{"formula": "Cu4SrBaO6", "sg": "No. 12", "xc": "LDA", "largest normal-mode wavenumber at the simulation cell's Brillouin-zone center [cm^-1]": 638.5, "mixing energy relative to SrCu2O3 and BaCu2O3 in the Cmmm structure [meV per atom]": 11.42}
{"formula": "In2Al3P4Sb", "sg": "R3m", "case": "+2% biaxial strain in the (11-20) plane", "xc": "LDA", "calculated E_gap [eV]": 0.2}